First-principles data

Formula & Space group & Method & Result \\
\hline
Cr$_2$V$_4$O$_{13}$ & P2$_1$/c & r²SCAN+U & K/G 1.45; longitudinal wave speed c$_L$ 5.44 km/s; v$_t$ 3.26 km/s; mean sound velocity v$_m$ 3.61 km/s; θ$_D$ 441 K; κ$_{ph}$,min 1.1 W/(m·K) \\
Ti$_2$Cr$_3$Si & P6$_3$/mmc & DFT (r2SCAN) & orbital-resolved DOS at E$_F$ for Ti 3d (eV⁻¹ per Ti atom) 0.96; orbital-resolved DOS at E$_F$ for Cr 3d (eV⁻¹ per Cr atom) 0.81; orbital-resolved DOS at E$_F$ for Si 3p (eV⁻¹ per Si atom) 0.17 \\